Simulation summary

- NaPdSb (F-43m, cubic): r²SCAN magnetization M 0.0 μB per atom
- hafnium indium carbide MAX phase (P63/mmc, hexagonal): r²SCAN magnetization M 0.0 μB per atom
- MnCl2 (P42/mnm): r2SCAN+rVV10 magnetization M 0.0 μB per atom
- In2(CN2)3 (R-3c, rhombohedral): r²SCAN magnetization M 0.0 μB per atom
- ScSbO4 (I41md, tetragonal): r²SCAN magnetization M 0.0 μB per atom
- antiperovskite Co3ZnN: r²SCAN magnetization M 0.7 μB per atom
- cubic sodium tungsten bronze (NaWO3): r²SCAN magnetization M 0.0 μB per atom
- Bi6TeO12 (R-3, rhombohedral): r²SCAN magnetization M 0.0 μB per atom
- TaFeAs (F-43m, cubic): r²SCAN magnetization M 0.0 μB per atom
- Zr2O (Pnnm, orthorhombic): r²SCAN magnetization M 0.0 μB per atom
- La2Pt2Al (Immm, orthorhombic): r²SCAN magnetization M 0.0 μB per atom
- layered trirutile LiNbMoO6: r²SCAN magnetization M 0.0 μB per atom